First-principles data

Calculations on As$_{2}$Ga$_{2}$InP in P3m1, #156 (+1% uniaxial deformation along [11-20]) with GGA-PBE yield a V/N of 24.8 Å3/atom.